DFT results

We ran r²SCAN+rVV10 shifted to the HSE06 gap on K2LiHoCl6 (space group P2_1/c) and found that its long-wavelength index of refraction is 1.68, its high-frequency dielectric constant is 2.83, its n(589 nm) is 1.71, its long-wavelength birefringence is 0.003, its birefringence value (Δn) at λ = 589 nm is 0.003 and its Abbe number Vd is 45.